{"compound": "oxygen-deficient Bi-doped rutile TiO₂ (2 Ti-site Bi and 1 O vacancy in 12 f.u.)", "system": "lowest-energy configuration found, zero stress, space group Pm, axes of the ideal rutile cell with a ≤ b", "method": "PBEsol", "remark": "the same calculation in PBEsol on the r2SCAN+rVV10 structure missed its lab check; the rutile cell is partly reconstructed; the rutile cell can't hold a distortion that may lower it", "optical dielectric constant ε_opt (E ∥ a)": 6.41, "optical dielectric constant along the b axis": 6.41, "ε∞ (E ∥ c)": 7.10}
{"compound": "rock-salt polymorph of MgO", "system": "(001) film at 0% biaxial strain, space group Fm-3m, pseudocubic axes a ≤ b", "method": "LDA", "remark": "the same calculation in PBEsol on the r2SCAN+rVV10 structure missed its lab check", "optical dielectric constant ε_opt (E ∥ a)": 3.11, "optical dielectric constant along the b axis": 3.11, "ε∞ (E ∥ c)": 3.11}
{"compound": "TiO₂ in the rutile structure with Ti partially replaced by La and P (1 and 1, respectively, in 8 formula units)", "system": "minimum-energy configuration among those examined, no residual stress, sp. gr. P1, rutile parent-cell axes (a ≤ b)", "method": "PBEsol on r2SCAN+rVV10 geometries", "remark": "this method missed its lab check; the rutile cell is partly reconstructed", "optical dielectric constant ε_opt (E ∥ a)": 4.82, "optical dielectric constant along the b axis": 5.25, "ε∞ (E ∥ c)": 5.80}
{"compound": "oxygen-deficient Ba-doped rutile TiO₂ (1 Ti-site Ba and 1 O vacancy in 8 f.u.)", "system": "lowest-energy arrangement identified, zero stress, space group Cm (No. 8), axes of the ideal rutile cell with a ≤ b", "method": "PBEsol", "remark": "the same calculation in PBEsol on the r2SCAN+rVV10 structure missed its lab check; the rutile cell is partly reconstructed", "optical dielectric constant ε_opt (E ∥ a)": 5.22, "optical dielectric constant along the b axis": 5.22, "ε∞ (E ∥ c)": 5.72}
{"compound": "oxygen-deficient Al-doped rutile TiO₂ (2 Ti-site Al and 1 O vacancy in 8 f.u.)", "system": "fully strained (110) epilayer on SnO₂, lowest-energy configuration sampled, SG P1, axes as in ideal rutile, a ≤ b", "method": "PBEsol on r2SCAN+rVV10 geometries", "remark": "this method missed its lab check", "optical dielectric constant ε_opt (E ∥ a)": 5.18, "optical dielectric constant along the b axis": 5.45, "ε∞ (E ∥ c)": 5.87}
{"compound": "rutile TiO₂", "system": "epitaxial (001) film fully strained on a RhO₂ substrate, P42/mnm phase, parent rutile axes a ≤ b", "method": "PBEsol", "remark": "the same calculation in PBEsol on the r2SCAN+rVV10 structure missed its lab check", "optical dielectric constant ε_opt (E ∥ a)": 7.63, "optical dielectric constant along the b axis": 7.63, "ε∞ (E ∥ c)": 8.66}
{"compound": "BaTiO₃ perovskite", "system": "(110) film clamped to the lattice of SrRuO3, space group Amm2, pseudocubic axes a ≤ b", "method": "PBEsol on r2SCAN+rVV10 geometries", "remark": "this method missed its lab check", "optical dielectric constant ε_opt (E ∥ a)": 5.98, "optical dielectric constant along the b axis": 5.99, "ε∞ (E ∥ c)": 6.41}
{"compound": "rutile TiO₂", "system": "(001) thin film, -0.5% in-plane biaxial strain, P42/mnm structure, parent rutile axes a ≤ b", "method": "LDA", "remark": "the same calculation in PBEsol on the r2SCAN+rVV10 structure missed its lab check", "optical dielectric constant ε_opt (E ∥ a)": 7.49, "optical dielectric constant along the b axis": 7.49, "ε∞ (E ∥ c)": 8.84}